* ordered ZrMoAl₀.₇₅Ga₀.₂₅ in Amm2: DFT-HSE06 calculated bandgap energy 0.0 eV